Relaxed structures from a DFT study of P on C's site at the C core of the 90° Shockley partial in SiC (F-43m)

They can include metastable forms and reference structures, such as a clean host or a free molecule. Learned potentials proposed many of the starting structures, and made any amorphous part.

The defect in the dipole's cell (C287PSi288, charge +1), relaxed in r2SCAN:
576
Lattice="15.0888 -15.1411 0.0158 16.9147 15.1411 -0.0209 0 0 12.3218" pbc="T T T"
Si 17.458 -12.287 0.012
C 12.053 -10.413 0.011
Si 13.836 -9.778 0.01
C 8.442 -7.877 0.017
C 13.821 -7.883 0.007
Si 15.604 -7.257 0.006
C 15.64 -5.365 0.005
C 20.928 -5.383 0.006
Si 22.697 -4.797 0.032
Si 6.6 -4.693 0.011
Si 17.423 -4.737 0.005
C 27.87 -2.921 0.025
C 6.524 -2.803 0.006
C 17.515 -2.846 0.008
Si 2.877 -2.195 0.012
Si 14.027 -2.198 0.001
Si 19.295 -2.216 0.012
C 2.615 -0.308 0.033
C 14.293 -0.315 0.002
Si 0.812 0.322 0.005
Si 6.05 0.358 0.017
C 16.278 2.212 -0.004
C 27.268 2.16 0.007
Si 18.076 2.848 -0.007
Si 29.046 2.833 -0.005
Si 12.824 2.895 -0.001
C 18.153 4.737 0
C 23.548 4.693 0.03
C 12.869 4.762 0.005
Si 25.352 5.339 0.006
Si 9.35 5.368 -0.007
Si 14.63 5.377 0.002
Si 19.948 5.364 0.004
C 9.35 7.221 0.01
C 14.638 7.254 0.006
C 19.966 7.259 0.002
Si 11.111 7.844 0.024
Si 16.402 7.889 0
Si 21.755 7.893 0.007
C 16.365 9.775 -0.003
C 21.731 9.793 -0.003
Si 12.838 10.35 0.011
Si 18.13 10.411 -0.006
C 18.033 12.3 -0.013
Si 14.49 12.908 -0.009
C 22.762 -2.901 0.073
Si 10.914 0.496 0.137
Si 23.545 2.774 0.07
C 11.087 9.711 0.051
Si 24.536 -2.311 0.19
C 25.061 -0.49 0.614
Si 8.814 0.5 1.166
C 26.595 -0.493 1.318
C 9.409 -2.733 1.448
C 13.052 -12.934 1.548
C 14.738 -10.406 1.549
C 20.031 -10.369 1.53
Si 16.505 -9.773 1.547
C 11.129 -7.885 1.547
C 16.49 -7.885 1.545
C 21.778 -7.885 1.537
Si 12.928 -7.254 1.548
Si 18.26 -7.253 1.544
C 12.964 -5.353 1.547
C 18.29 -5.369 1.543
C 7.549 -5.295 1.548
Si 20.062 -4.754 1.548
Si 9.366 -4.66 1.508
Si 14.766 -4.73 1.546
C 20.143 -2.866 1.542
C 14.868 -2.837 1.549
Si 11.334 -2.154 1.525
Si 16.677 -2.202 1.543
C 22.171 -0.372 1.492
C 16.932 -0.316 1.525
Si 18.753 0.32 1.5
Si 30.178 0.314 1.514
C 3.26 2.228 1.534
C 13.648 2.218 1.54
C 18.958 2.206 1.527
C 8.45 2.314 1.466
Si 20.788 2.823 1.536
Si 4.982 2.901 1.516
Si 10.202 2.937 1.526
Si 15.424 2.851 1.539
C 15.496 4.737 1.541
C 20.843 4.721 1.543
C 26.243 4.67 1.539
C 10.224 4.785 1.542
Si 6.698 5.395 1.507
Si 11.992 5.375 1.546
Si 17.274 5.372 1.54
C 17.291 7.261 1.541
C 22.666 7.259 1.55
Si 13.753 7.869 1.549
Si 19.071 7.897 1.54
C 19.042 9.791 1.536
Si 15.469 10.395 1.539
Si 20.822 10.434 1.536
C 15.381 12.28 1.53
Si 17.118 12.932 1.527
C 16.889 14.822 1.52
Si 14.815 -12.295 1.551
Si 11.132 -9.801 1.552
Si 23.55 -7.303 1.554
Si 7.545 -7.226 1.559
C 23.547 -5.45 1.56
Si 25.298 -4.84 1.629
C 3.826 -2.811 1.556
Si 21.918 -2.264 1.583
Si 26.978 -2.328 1.563
Si 5.611 -2.144 1.568
C 5.336 -0.257 1.614
C 11.757 -0.303 1.587
Si 3.481 0.343 1.564
Si 13.498 0.327 1.557
Si 26.271 2.734 1.554
Si 22.652 5.339 1.569
C 11.994 7.239 1.559
C 13.719 9.746 1.552
C 25.272 -2.994 1.723
C 24.382 2.115 1.659
Si 23.921 0.244 1.875
C 9.093 -0.28 2.893
Si 8.6 -2.106 3.021
C 29.28 -0.336 3.013
Si 21.332 0.286 3.014
Si 27.407 0.268 2.966
Si 7.579 2.942 3.014
C 7.582 4.798 3.041
C 15.715 -12.926 3.09
Si 17.465 -12.287 3.093
C 12.05 -10.421 3.089
C 17.395 -10.402 3.087
Si 13.834 -9.782 3.088
Si 19.149 -9.763 3.08
C 8.441 -7.881 3.096
C 13.822 -7.887 3.086
C 19.132 -7.889 3.082
Si 15.606 -7.257 3.084
Si 20.895 -7.278 3.079
Si 10.236 -7.229 3.084
C 15.643 -5.367 3.083
C 20.905 -5.417 3.084
C 10.255 -5.302 3.071
Si 22.671 -4.85 3.091
Si 12.077 -4.704 3.086
Si 17.425 -4.736 3.082
Si 6.652 -4.634 3.094
C 22.681 -3.022 3.087
C 27.856 -2.904 3.106
C 12.159 -2.807 3.095
C 17.525 -2.847 3.078
C 6.647 -2.668 3.092
Si 2.871 -2.197 3.09
Si 14.012 -2.191 3.089
Si 19.311 -2.219 3.074
C 2.624 -0.306 3.088
C 14.294 -0.308 3.11
C 19.542 -0.33 3.054
Si 0.825 0.324 3.072
Si 10.866 0.341 3.09
Si 16.098 0.327 3.084
C 11.018 2.23 3.059
C 16.284 2.214 3.077
C 21.653 2.169 3.094
C 27.243 2.166 3.066
C 5.822 2.35 3.068
Si 18.081 2.848 3.072
Si 29.034 2.822 3.061
Si 12.791 2.851 3.075
C 12.85 4.732 3.083
C 18.158 4.74 3.077
C 23.544 4.688 3.129
Si 25.352 5.334 3.087
Si 9.345 5.391 3.073
Si 14.621 5.361 3.082
Si 19.953 5.371 3.081
C 9.343 7.247 3.082
C 14.633 7.242 3.086
C 19.976 7.273 3.079
Si 11.112 7.842 3.103
Si 16.399 7.883 3.081
Si 21.771 7.912 3.085
C 11.095 9.697 3.131
C 16.363 9.77 3.078
C 21.763 9.833 3.076
Si 12.833 10.355 3.096
Si 18.128 10.409 3.075
C 18.031 12.297 3.066
Si 14.474 12.917 3.059
Si 6.014 0.499 3.215
Si 23.531 2.769 3.186
Si 24.362 -2.345 3.272
C 23.842 -0.509 3.734
Si 8.107 0.506 4.249
C 22.299 -0.491 4.396
C 26.734 -0.379 4.549
C 8.44 2.316 4.548
C 13.038 -12.938 4.623
Si 14.809 -12.3 4.628
C 14.734 -10.409 4.629
C 20.03 -10.365 4.63
Si 11.15 -9.778 4.629
Si 16.503 -9.776 4.627
C 11.139 -7.872 4.623
C 16.487 -7.888 4.625
C 21.78 -7.883 4.62
Si 18.256 -7.258 4.621
Si 23.55 -7.293 4.633
Si 7.543 -7.227 4.637
Si 12.933 -7.249 4.624
C 12.969 -5.353 4.621
C 18.285 -5.376 4.622
C 23.548 -5.432 4.643
C 7.549 -5.299 4.633
Si 20.055 -4.768 4.618
Si 9.364 -4.662 4.623
Si 14.769 -4.731 4.622
C 20.128 -2.89 4.614
C 3.809 -2.83 4.624
C 14.874 -2.841 4.62
C 9.401 -2.735 4.619
Si 21.898 -2.32 4.578
Si 26.97 -2.272 4.632
Si 16.678 -2.203 4.613
Si 5.576 -2.145 4.629
C 16.934 -0.317 4.618
Si 3.419 0.335 4.647
Si 13.434 0.338 4.647
Si 18.731 0.324 4.596
Si 30.156 0.311 4.571
C 3.253 2.228 4.622
C 13.637 2.22 4.62
C 18.945 2.212 4.614
Si 15.421 2.847 4.617
Si 20.767 2.842 4.612
Si 26.34 2.813 4.637
Si 4.978 2.906 4.62
Si 10.197 2.891 4.596
C 15.494 4.735 4.622
C 20.836 4.735 4.623
C 26.278 4.715 4.622
C 10.221 4.756 4.604
Si 6.699 5.394 4.592
Si 11.987 5.364 4.625
Si 17.274 5.368 4.619
Si 22.645 5.351 4.648
C 11.992 7.232 4.637
C 17.29 7.257 4.621
C 22.663 7.265 4.63
Si 13.753 7.864 4.626
Si 19.07 7.892 4.62
C 13.721 9.739 4.628
C 19.038 9.783 4.615
Si 15.468 10.396 4.616
Si 20.816 10.425 4.615
C 15.378 12.286 4.601
Si 17.117 12.933 4.602
C 16.89 14.825 4.585
Si 25.307 -4.829 4.684
C 25.285 -2.975 4.743
Si 11.291 -2.156 4.651
C 5.162 -0.283 4.682
C 11.575 -0.273 4.694
C 24.556 2.147 4.741
Si 24.991 0.267 4.952
C 7.825 -0.286 5.96
Si 21.497 0.311 6.016
C 22.757 -2.894 6.134
Si 19.29 -2.216 6.125
Si 8.319 -2.139 6.093
C 19.626 -0.332 6.094
C 29.362 -0.339 6.127
Si 27.571 0.268 6.081
C 21.684 2.189 6.125
C 5.873 2.253 6.144
Si 7.588 2.925 6.1
C 7.58 4.782 6.125
Si 9.35 5.367 6.14
C 9.351 7.218 6.143
C 18.033 12.299 6.147
Si 14.486 12.909 6.14
C 15.708 -12.927 6.171
Si 17.457 -12.287 6.172
C 12.053 -10.414 6.171
C 17.393 -10.399 6.168
Si 13.836 -9.778 6.17
Si 19.146 -9.748 6.162
C 8.442 -7.877 6.178
C 13.821 -7.884 6.167
C 19.136 -7.872 6.163
Si 15.604 -7.257 6.165
Si 20.905 -7.264 6.159
Si 10.241 -7.238 6.164
C 15.64 -5.365 6.164
C 20.927 -5.383 6.164
C 10.271 -5.327 6.151
Si 22.695 -4.795 6.172
Si 6.601 -4.692 6.172
Si 12.088 -4.716 6.162
Si 17.422 -4.737 6.159
C 27.864 -2.92 6.159
C 6.524 -2.803 6.167
C 12.192 -2.825 6.161
C 17.513 -2.846 6.151
Si 2.877 -2.195 6.173
Si 14.027 -2.198 6.162
C 2.615 -0.308 6.193
C 14.293 -0.315 6.164
Si 0.812 0.322 6.166
Si 16.089 0.325 6.151
Si 6.05 0.358 6.177
C 16.278 2.212 6.158
C 27.267 2.16 6.166
C 11.073 2.341 6.152
Si 18.077 2.848 6.154
Si 23.543 2.774 6.221
Si 29.045 2.832 6.155
Si 12.825 2.895 6.16
C 18.153 4.737 6.161
C 23.548 4.693 6.189
C 12.869 4.762 6.166
Si 25.352 5.339 6.165
Si 14.63 5.377 6.163
Si 19.948 5.364 6.165
C 14.638 7.254 6.167
C 19.966 7.259 6.164
Si 11.111 7.843 6.177
Si 16.402 7.889 6.161
Si 21.755 7.893 6.168
C 11.086 9.711 6.207
C 16.365 9.775 6.158
C 21.731 9.793 6.158
Si 12.836 10.351 6.164
Si 18.13 10.411 6.155
Si 24.534 -2.314 6.327
Si 10.914 0.496 6.298
C 25.059 -0.496 6.77
Si 8.814 0.5 7.326
Si 21.807 -2.143 7.495
C 26.595 -0.495 7.478
C 9.409 -2.732 7.609
C 22.156 -0.315 7.62
C 8.449 2.313 7.626
C 13.051 -12.935 7.708
Si 14.814 -12.296 7.711
C 14.736 -10.407 7.709
C 20.028 -10.374 7.69
Si 11.132 -9.8 7.713
Si 16.503 -9.775 7.708
C 11.129 -7.885 7.708
C 16.487 -7.887 7.705
C 21.776 -7.896 7.696
Si 12.928 -7.254 7.708
Si 18.254 -7.258 7.702
Si 23.561 -7.344 7.688
Si 7.545 -7.226 7.72
C 23.564 -5.497 7.688
C 12.965 -5.353 7.708
C 18.287 -5.371 7.702
C 7.55 -5.295 7.708
Si 20.057 -4.762 7.694
Si 9.367 -4.66 7.669
Si 14.768 -4.731 7.706
C 20.104 -2.861 7.672
C 3.825 -2.812 7.717
C 14.874 -2.837 7.708
Si 27.003 -2.328 7.7
Si 11.336 -2.153 7.687
Si 16.685 -2.204 7.698
Si 5.611 -2.144 7.729
C 11.758 -0.302 7.75
C 16.936 -0.318 7.686
Si 3.48 0.341 7.725
Si 13.499 0.327 7.719
Si 18.756 0.318 7.656
Si 30.177 0.313 7.672
C 3.259 2.226 7.694
C 13.648 2.218 7.701
C 18.961 2.203 7.688
Si 26.273 2.736 7.712
Si 20.791 2.82 7.691
Si 4.981 2.896 7.676
Si 10.201 2.938 7.684
Si 15.424 2.85 7.701
C 15.496 4.737 7.703
C 20.845 4.719 7.703
C 26.243 4.671 7.7
C 10.222 4.787 7.697
Si 22.653 5.338 7.728
Si 6.696 5.385 7.665
Si 11.991 5.375 7.705
Si 17.274 5.371 7.702
C 11.99 7.24 7.717
C 17.291 7.261 7.702
C 22.667 7.258 7.71
Si 13.751 7.87 7.708
Si 19.071 7.896 7.702
C 13.716 9.748 7.71
C 19.041 9.79 7.698
Si 15.467 10.395 7.698
Si 20.821 10.434 7.697
C 15.376 12.281 7.685
Si 17.115 12.931 7.685
C 16.887 14.821 7.68
Si 25.307 -4.849 7.787
C 5.336 -0.258 7.774
C 24.381 2.121 7.815
C 25.303 -2.997 7.858
Si 23.921 0.262 8.015
C 9.093 -0.279 9.053
Si 27.411 0.269 9.127
C 12.05 -10.421 9.25
C 17.388 -10.41 9.248
Si 13.834 -9.782 9.248
Si 19.141 -9.779 9.241
C 13.822 -7.887 9.247
C 19.113 -7.909 9.243
Si 15.605 -7.258 9.245
Si 20.869 -7.323 9.24
Si 10.237 -7.228 9.245
C 20.868 -5.465 9.244
C 15.644 -5.367 9.244
C 10.256 -5.301 9.232
Si 12.079 -4.704 9.247
Si 17.426 -4.737 9.243
P 22.665 -3.037 9.225
C 17.53 -2.848 9.24
Si 19.31 -2.212 9.237
Si 8.6 -2.105 9.182
C 2.623 -0.308 9.249
C 19.549 -0.33 9.216
C 29.281 -0.336 9.173
Si 0.823 0.322 9.232
Si 16.102 0.325 9.246
Si 21.333 0.291 9.18
C 11.016 2.233 9.22
C 16.286 2.212 9.238
C 27.242 2.166 9.227
C 5.821 2.347 9.229
Si 18.085 2.846 9.233
Si 29.034 2.822 9.222
Si 7.578 2.937 9.175
Si 12.79 2.852 9.236
C 12.847 4.733 9.244
C 18.159 4.738 9.239
C 7.58 4.793 9.202
Si 25.353 5.335 9.248
Si 9.346 5.382 9.234
Si 14.619 5.362 9.243
Si 19.955 5.366 9.243
C 9.342 7.238 9.243
C 14.63 7.244 9.246
C 19.976 7.269 9.241
Si 16.397 7.883 9.242
Si 21.771 7.911 9.246
C 16.361 9.771 9.239
C 21.762 9.832 9.237
Si 18.126 10.408 9.235
C 18.028 12.297 9.226
Si 14.478 12.917 9.219
C 15.712 -12.929 9.25
Si 17.461 -12.293 9.253
C 8.442 -7.88 9.257
Si 22.671 -5.127 9.251
Si 6.652 -4.635 9.255
C 27.858 -2.903 9.267
C 12.163 -2.806 9.256
C 6.647 -2.668 9.253
Si 2.869 -2.198 9.25
Si 14.018 -2.191 9.25
C 14.297 -0.309 9.272
Si 10.865 0.343 9.251
C 21.657 2.169 9.257
Si 23.533 2.773 9.348
C 23.545 4.69 9.29
Si 11.112 7.838 9.264
C 11.094 9.696 9.293
Si 12.835 10.356 9.257
Si 6.013 0.497 9.376
Si 24.581 -2.234 9.451
C 23.859 -0.471 9.896
Si 8.106 0.505 10.411
C 22.312 -0.463 10.579
C 26.738 -0.381 10.712
Si 30.157 0.311 10.733
C 8.439 2.315 10.71
C 16.89 14.824 10.746
C 13.037 -12.938 10.784
Si 14.808 -12.301 10.789
C 14.732 -10.411 10.79
C 20.027 -10.37 10.791
Si 11.151 -9.776 10.791
Si 16.501 -9.778 10.788
C 11.14 -7.871 10.784
C 16.484 -7.89 10.787
C 21.778 -7.893 10.782
Si 18.251 -7.262 10.785
Si 23.56 -7.332 10.819
Si 7.544 -7.227 10.798
Si 12.934 -7.248 10.786
C 23.562 -5.474 10.833
C 12.971 -5.352 10.782
C 18.282 -5.378 10.785
C 7.549 -5.299 10.794
Si 20.051 -4.776 10.793
Si 25.315 -4.835 10.848
Si 9.364 -4.662 10.784
Si 14.771 -4.731 10.784
C 20.093 -2.888 10.803
C 3.808 -2.831 10.785
C 14.881 -2.842 10.783
C 9.402 -2.735 10.78
Si 27.007 -2.272 10.82
Si 11.293 -2.155 10.811
Si 16.687 -2.204 10.781
Si 5.575 -2.145 10.79
C 5.162 -0.284 10.843
C 16.939 -0.319 10.781
Si 3.418 0.333 10.808
Si 13.435 0.339 10.807
Si 18.737 0.322 10.764
C 3.252 2.226 10.783
C 13.637 2.22 10.781
C 18.949 2.209 10.777
Si 15.422 2.847 10.777
Si 20.771 2.834 10.781
Si 26.344 2.819 10.8
Si 4.977 2.902 10.781
Si 10.196 2.893 10.759
C 15.493 4.735 10.781
C 20.838 4.729 10.787
C 26.28 4.718 10.783
C 10.218 4.759 10.771
Si 6.698 5.383 10.755
Si 11.986 5.364 10.787
Si 17.274 5.368 10.779
Si 22.646 5.35 10.811
C 11.989 7.232 10.8
C 17.29 7.257 10.781
C 22.664 7.264 10.792
Si 13.751 7.864 10.789
Si 19.069 7.891 10.781
C 13.719 9.74 10.791
C 19.037 9.783 10.775
Si 15.467 10.396 10.778
Si 20.816 10.424 10.775
C 15.376 12.286 10.766
Si 17.116 12.932 10.764
C 25.324 -2.976 10.94
C 11.576 -0.272 10.854
C 24.56 2.16 10.908
Si 21.812 -2.229 10.971
Si 25.002 0.291 11.131
C 7.825 -0.286 12.122
Si 21.507 0.301 12.229
Si 27.576 0.268 12.248
C 15.708 -12.927 12.332
C 17.394 -10.399 12.329
Si 19.146 -9.748 12.324
C 19.136 -7.872 12.324
Si 20.905 -7.264 12.324
Si 10.241 -7.238 12.326
C 10.271 -5.327 12.312
Si 12.088 -4.716 12.322
C 12.192 -2.825 12.321
Si 8.319 -2.139 12.254
C 19.632 -0.333 12.265
C 29.366 -0.339 12.289
Si 16.089 0.325 12.311
C 21.687 2.181 12.304
C 5.873 2.253 12.306
C 11.073 2.341 12.314
Si 7.588 2.926 12.263
C 7.58 4.782 12.29
